- rhombohedral LaAlO3 (space group R-3c), Mg on Al's site, net spin 3 μB at charge +2 and 2 μB at charge +1: DD-r2SCAN mass-weighted displacement ΔQ between charge states +2 and +1 2.76 amu^½ Å, maximum atomic displacement between charge states +2 and +1 0.19 Å
- Pt/Rh(100), single adatom at a close-packed step: transition-state theory on RPBE with PBEsol's prefactor (remark: the same calculation in r2SCAN+rVV10 missed its lab check on barriers) hopping rate per path along the step edge, at its foot, at 25 °C 340 s⁻¹, hopping rate per path along the step edge, at its foot, at 100 °C 34000 s⁻¹, hopping rate per path along the step edge, at its foot, at 250 °C 6.6e+06 s⁻¹, hopping rate per path along the step edge, at its foot, at 400 °C 1.2e+08 s⁻¹
- Ga vacancy near the interface between Al2O3 and As-terminated In0.5Ga0.5As(001), 5.4 Å into the In0.5Ga0.5As from interface 2, lower As-terminated (001) In0.5Ga0.5As surface against Al2O3, 4 As nearest neighbours: HSE06 (remark: one site in one model; the defect moves or rebonds away from this site) total spin moment in charge state -1 0.00 μ_B, minimum As–As distance across the vacancy (q = -1) 2.47 Å
- low-density a-SiO2, reaction Si-O + NH3 → Si-NH2 + H-O of one molecule with one Si-O bond, scission of a representative 1.61 Å bond, with 4 O around the attacked silicon and 2 Si subtending 146° at the leaving oxygen: r2SCAN on r2SCAN+rVV10 geometries (remark: barely checked against measurements; the glass is a bond-switching model; probably about 0.2 eV too low, to judge by coupled cluster on molecules; the starting state may be no true minimum) energy barrier relative to the most stable pre-reaction complex at the bond 2.15 eV
- rutile GeO2 (space group P4_2/mnm, #136), N_O-H_i pair, charge 0, Cs symmetry, local vibrational mode: the 3rd highest of 3, a bend or wag of H across its bond to N: HSE06 at r2SCAN's lattice vibrational frequency in the harmonic approximation 1070 1/cm
- Si dangling bond (backed by three O) with added F near the interface of nitrided SiO2 on Si0.75Ge0.25(110) strained to Si, in the amorphous SiO2, 6.1 Å away from interface 1: HSE06 (remark: one site in one model; the site was built around H, so may be tight; a lower structure may be missing; not checked against measurements) E_b,F (positive if bound) w.r.t. interstitial F 5.9 Å into amorphous SiO2 at E_F = E_V(Si0.75Ge0.25) 3.92 eV, E_b,F (positive if bound) w.r.t. interstitial F 5.9 Å into amorphous SiO2 at E_F = Si0.75Ge0.25 mid-gap 3.56 eV, E_bind(F) referenced to F interstitial 5.9 Å deep in a-SiO2, E_F = E_C of Si0.75Ge0.25, positive for binding 3.12 eV
- gaseous InMe(SMe), name: (methanethiolato)(methyl)indium: binary-encounter-Bethe (BEB) theory on G0W0 levels//ωB97X-D3(BJ) (remark: not checked against measurements) electron energy at the ionization cross section maximum 66 eV
- surface reaction CCCHCHCO_ads → CHCHCC_ads + CO_ads over Ir(100): harmonic transition-state theory on rev-vdW-DF2 (remark: this method missed its lab check on barriers) log10(k_f/s⁻¹) at 200 °C 9.7, log10(k_f/s⁻¹) at 300 °C 10.4, log10(k_f/s⁻¹) at 400 °C 10.8, log10 of the reverse rate constant in s⁻¹ at 300 °C, per site at unit coverages 1.6
- reaction Si3H8* → SiH3SiH2SiH2* + H* on Si-terminated NiSi2(111) precovered with 7.8 CO per nm², surface cell area 1.15 nm²: harmonic transition-state theory on r2SCAN+rVV10//rev-vdW-DF2 (remark: the same calculation in rev-vdW-DF2 missed its lab check on clean surfaces' barriers; the surface itself rearranges; the layer rearranges into a lower form than its reference; an adsorbed state may be short-lived; the layer has a lower arrangement that the search missed; counts from the reactant's rearranged layer; the top may be too high, as its layer is in a higher form than the reactant's; the layer is metastable) log10(k_f/s⁻¹) at 200 °C 4.1, log10(k_f/s⁻¹) at 300 °C 5.3, log10(k_f/s⁻¹) at 400 °C 6.2
- bare bixbyite Y2O3(111), C atom (in C5HF6O2; bonded to H and 2 C) of reacted hexafluoroacetylacetone (enol) (split into C5HF6O2 (on Y) and H (on O)), coverage 0.52 per nm²: r2SCAN on r2SCAN+rVV10 geometries (remark: other products may be lower) atoms-in-molecules (AIM) charge on C in the ground state 0.04 e
- SiH2(NHtBu)2 adsorbed on hydroxylated bixbyite In2O3(111), with 3.4 bridging OH per nm², coverage 0.56 × 10¹⁴ cm⁻², molecular state: r2SCAN+rVV10 (remark: at best metastable, as a reacted form is lower in r2SCAN+rVV10) deformation energy of the surface 0.68 eV, E(adsorbate in adsorbed geometry) − E(relaxed free adsorbate) 1.96 eV, interaction energy (E_int) of the distorted fragments, adsorbate and surface -4.55 eV, adsorption energy contribution from nonlocal vdW correlation -0.85 eV
- Re diffusion along the coincidence interface of Mo(001) with TiN(001), 8:9 surface unit cells, twist angle 45°, in-plane strain in TiN of -0.7% and -0.7%: PBEsol (remark: the same calculation in r2SCAN missed its lab check; an idealized interface) E_m of the substitutional Re–Mo vacancy pair along [010] 2.22 eV, E_m of the substitutional Re–Mo vacancy pair along [-100] 2.22 eV, E_m(Re_i) along [010], interstitial or interstitialcy 2.29 eV, E_m(Re_i) along [-100], interstitial or interstitialcy 2.29 eV
- H interstitial defect in amorphous SnO2, structure 1, 156 atoms per cell: r2SCAN + transition-state theory (remark: a learned potential made the glass; the activation energy is too high, to judge by measurements on In-Ga-Zn oxides) E_a of defect diffusion in charge state +1, 100–400 °C 1.18 eV, log10 of the Arrhenius prefactor of the diffusivity in cm²/s for charge +1 between 100 and 400 °C -1.7
- amorphous InGaO_x (In/Ga = 1/5), Ga atom (bonded to 4 O; 3.61 Å from the defect) at an O vacancy holding two H (charge +2; as one H on metal and a hydroxyl; the missing O was bonded to 1 In and 2 Ga; nearest metals Ga at 1.8 Å, Ga at 1.9 Å, In at 2.5 Å, Ga at 3.2 Å and Ga at 3.6 Å): HSE06 on r2SCAN geometries (remark: such values missed their lab check; a learned potential made the glass) C_Q(⁷¹Ga) 25.7 MHz
- dimerized Si(100) (2×1) with a monolayer of H, one on each dimer atom, C atom (in C4H12N2Sb; bonded to 3 H and N; one of 4 alike) of the adsorbed product of the step Si-H* + Sb(NMe2)3 → Si-Sb(NMe2)2* + HNMe2, 0.85 nm⁻² coverage: HSE06 ΔSCF on r2SCAN+rVV10 geometries (remark: its lab check passed, but had no case like this; the product may have lower forms; less sure, as electrons probably drifted into a level that the hole pulls down) C 1s core-level binding energy (CLBE, from the surface's pre-adsorption vacuum level, aligned to one measured peak) 289.95 eV
- zinc-blende Si0.5Ge0.5, Ga_Si-Vac_Si pair, an ordered alloy, charge 0, spin 1/2, about C1 symmetry, nucleus: Si with 4 Ge at 2.39 to 2.43 Å, 5.95 Å from the atom with the most spin: PBEsol on HSE06 geometries (remark: the isotropic part lacks core polarization) ²⁹Si isotropic hyperfine coupling constant -19.8 MHz, anisotropic ²⁹Si hyperfine constant b (A∥ = a + 2b) -4.73 MHz
- near-interface Ge dangling bond with two Si and one Ge back-bonds at SiO2 on strain-relaxed Si0.5Ge0.5(001), 1.4 Å into the Si0.5Ge0.5 from interface 1, total charge 0, reaction: Ge• + H2O → Ge-OH + H: RPBE + transition-state theory with a kT/h prefactor (remark: one path at one site in one model; the released atom ends up bonded, not free; more than one step, with one saddle converged; not checked against measurements) order of magnitude, log10(k/s⁻¹), of the forward rate with zero-point vibrational energy correction at 125 °C -2.7, order of magnitude, log10(k/s⁻¹), of the forward rate with zero-point vibrational energy correction at 400 °C 3.9, log10 k_r (s⁻¹, ZPE-corrected, T = 125 °C) 6.0, log10 k_r (s⁻¹, ZPE-corrected, T = 400 °C) 9.1
- pre-reaction complex of the gas-phase protolysis PtH2F4 + H2 → PtH3F3 + HF, singlet state: PW6B95-D3(BJ)//ωB97X-D3(BJ) (remark: not checked against measurements; strong spin-orbit coupling is left out) relative enthalpy at 298 K (vs. separated reactants) -80.5 kJ/mol
- gas-phase abstraction Ta((CH3)3CN)(N(CH3)2)3 + CH3 → Ta(CH3C(CH2)(CH3)N)(N(CH3)2)3 + CH4: ωB97M-V//ωB97X-D3(BJ) (remark: this method missed its lab check on transition metals' reaction enthalpies) enthalpy change of the reaction at 298 K -8.3 kJ/mol, free enthalpy of reaction Δ_rG at 100 °C and 1 bar -12.5 kJ/mol, free enthalpy of reaction Δ_rG at 200 °C and 1 bar -13.5 kJ/mol, free enthalpy of reaction Δ_rG at 300 °C and 1 bar -14.5 kJ/mol, free enthalpy of reaction Δ_rG at 400 °C and 1 bar -15.5 kJ/mol
- (110) CuCl, ligand transfer Cl* + HI → I* + HCl, which hands I to a top Cu atom (originally bonded to 3 Cl), 1.60 nm² surface cell: r2SCAN+rVV10 (remark: this method missed its lab check on barriers; a lower path may exist; the whole slab distorted, so it may not be the real surface) reaction barrier with respect to the adsorbed reactant 0.24 eV, E_TS − E_separated reactants -0.23 eV, reverse reaction barrier with the products still adsorbed 0.06 eV
- TiSi (space group Pnma, #62), Be impurity, element-rich limits at μ_i = μ_i(pure element) or where a vacancy formation energy reaches zero, other compounds neglected: PBEsol on r2SCAN geometries (remark: the same calculation in r2SCAN missed its lab check) activation energy for Si-vacancy-mediated diffusion at equilibrium under Ti-rich conditions, referenced to the most stable site 4.08 eV, equilibrium activation energy Q for diffusion via Si vacancies in the Si-rich limit, measured from its lowest-energy site 5.79 eV
- MoCl5/a-Al2O3 (7.2 F nm⁻²), coverage 0.90 × 10¹⁴ cm⁻², molecular state: r2SCAN+rVV10 (remark: one small patch, and a learned potential made the glass; the surface is metastable, as it has a lower form; at best metastable, as a reacted form is lower in r2SCAN+rVV10) deformation energy of the surface 0.96 eV, E(adsorbate in adsorbed geometry) − E(relaxed free adsorbate) 1.08 eV, interaction energy (E_int) of the distorted fragments, adsorbate and surface -3.50 eV, adsorption energy contribution from nonlocal vdW correlation -0.42 eV, ΔE_ZPE on adsorption 0.04 eV, harmonic wavenumber of the highest-frequency adsorbate mode 441 1/cm
- wurtzite GaN (space group P6_3mc, #186), Li_Ga-Sn_Ga pair, charge -1, Cs symmetry, local vibrational mode: the 2nd highest of 9, mostly of atoms other than the defect's Li: HSE06 at r2SCAN's lattice (remark: may lie within the host's longitudinal optical band) vibrational frequency in the harmonic approximation 763 1/cm
- Ta2AlC (space group P6_3/mmc, #194), Cl_i, lowest-energy site, Cl coordinated by 2 Ta and 3 Al, relative to gas-phase Cl2: r2SCAN+rVV10 on rescaled r2SCAN geometries (remark: not checked against measurements) dissolution energy neglecting zero-point vibrations 1.96 eV, solution energy E_sol with r²SCAN ZPE 2.00 eV
- β-Ga2O3 (space group C2/m), C on O's site next to Zr on Ga's site, in its lowest form at each charge: DD-r2SCAN (remark: not checked against measurements) lowest principal elastic dipole moment at charge -1 and E_F = E_v (positive sign: defect expands the lattice) 19.1 eV, middle principal elastic dipole moment at charge -1, Fermi level at VBM (sign convention: positive expands the crystal) 21.7 eV, largest elastic dipole eigenvalue at charge -1, Fermi energy at the valence-band maximum (positive if the lattice expands) 24.6 eV
- a Ge dangling bond (backed by three Ge) near the interface of SiO2 on Ge(001), 1.0 Å into the Ge from interface 2: HISS (remark: one site in one model; one charge is only metastable; the same calculation in HSE06 failed its lab check on Si and SiC) (+1/0) charge transition level above the Ge VBM -0.37 eV
- clean (-111)-oriented monoclinic HfO2 surface, surface Hf atom (bonded to 6 O, and to Cl of the adsorbate; 1.3 Å below the adsorbate-free surface's top heavy atom; one of 2 alike) beside reacted SiH3Cl (split into SiH3 (on O) and Cl (on Hf)), 0.76 nm⁻² coverage: r2SCAN ΔSCF on r2SCAN+rVV10 geometries (remark: its lab check passed, but had no case like this; its calibration, in a metal, may not carry over; other products may be lower; less sure for a transition metal in a compound) Hf 4f7/2 core-level binding energy (CLBE, from the surface's pre-adsorption vacuum level, aligned to one measured peak) 21.72 eV
- parallel bilayer WGe2N4 sliding AbBcBbA BcCaCcB → AbBcBbA CaAbAaC (sites lettered from the bottom, anions in capitals), stacking listed bottom to top, anions in uppercase: optB86b-vdW (remark: the same calculation in r2SCAN+rVV10 missed its lab check) shear domain wall thickness in the FK model 6.26 nm
- a-InGaZnO4 at a low density of 5.53 g/cm³, O atom (bonded to 2 Ga and 1 Zn; 3.31 Å from the defect) at an O vacancy holding one H (charge -1; as H on metal; the missing O was bonded to 1 Ga and 2 Zn; nearest metals Zn at 1.2 Å, Zn at 1.8 Å, Ga at 1.9 Å, Zn at 3.3 Å and Ga at 3.8 Å): LAK on r2SCAN geometries (remark: such values missed their lab check; a learned potential made the glass; it may ionize in a larger cell; metals trap two of the electrons, and in HSE06 such forms are almost never as stable as charge +1) ¹⁷O C_Q 4.08 MHz
- single Ni atom adsorbed on the Al(111) surface at a biaxial tensile strain of 1.5%: r2SCAN+rVV10 d(ad–Al), shortest, most stable site 2.22 Å, adatom height at the lowest-energy site, relative to the outermost atom of the clean surface 1.32 Å, Bader charge at the preferred adsorption site -1.95 e, size of the adatom's Hirshfeld spin moment at its lowest-energy binding site 0.00 μ_B, energy cost of moving from the fcc to the hcp hollow -0.032 eV
- homogeneous gas-phase protolytic reaction between Mo(CH3O)F5 and CH3OH producing Mo(CH3O)2F4 and HF: transition-state theory with Eckart tunneling on PW6B95-D3(BJ)//ωB97X-D3(BJ) (remark: the same calculation in ωB97M-V missed its lab check on rates) base-10 logarithm of the limiting high-pressure rate constant k_∞ in cm³ molecule⁻¹ s⁻¹ at 100 °C -21.4, base-10 logarithm of the limiting high-pressure rate constant k_∞ in cm³ molecule⁻¹ s⁻¹ at 200 °C -20.1, base-10 logarithm of the limiting high-pressure rate constant k_∞ in cm³ molecule⁻¹ s⁻¹ at 300 °C -19.3, base-10 logarithm of the limiting high-pressure rate constant k_∞ in cm³ molecule⁻¹ s⁻¹ at 400 °C -18.7
- wurtzite AlN (space group P63mc), Si on Al's site next to Zr on Al's site, charge 0, C1 symmetry, local vibrational mode: the only one, mainly a stretch of N-Si: r2SCAN (remark: may lie within the host's longitudinal optical band) squared amplitude of the normalised mass-weighted eigenvector on one N atom at a distance of 1.70 Å from the defect Si 0.66, mode kinetic energy fraction on the defect Si 0.19